Computed values

We ran r2SCAN meta-GGA on Ba3Pt2Au4 (space group C2/m) and found that its modulus of rigidity is 19.0 GPa, its modulus of elasticity is 51.4 GPa, its Poisson's ratio is 0.36, its calculated density is 10.7 g/cm3, its bulk modulus is 54.8 GPa and its Ranganathan–Ostoja-Starzewski anisotropy index is 0.79.

When Nb2PtCu (space group P4/mmm) is calculated with r2SCAN meta-GGA, the modulus of rigidity is 75.1 GPa, the modulus of elasticity is 201 GPa, the Poisson's ratio is 0.34, the calculated density is 11.9 g/cm3, the bulk modulus is 208 GPa and the Ranganathan–Ostoja-Starzewski anisotropy index is 2.1.